DFT results

Crystal  System  Functional  Remark  ⁶⁷Zn quadrupole coupling constant (C_Q) [MHz]
amorphous In-Ga-Zn oxide (In:Ga:Zn = 5:1:3)  Zn atom (bonded to 4 O at 1.90 to 2.47 Å), defect-free, quenched sample 2  HSE06 on r2SCAN geometries  such values missed their lab check; a learned potential made the glass  41.6
reduced-density amorphous InGaZnO4 (ρ = 5.24 g cm⁻³)  Zn atom (bonded to 4 O; 3.31 Å from the defect) at interstitial H (charge -1; as H on metal; nearest metals Zn at 1.6 Å, Zn at 1.7 Å, Ga at 3.0 Å, In at 3.1 Å and Zn at 3.1 Å)  HSE06 on r2SCAN geometries  such values missed their lab check; a learned potential made the glass; usually not the lowest form at this charge; includes a lasting rearrangement of the glass  -12.3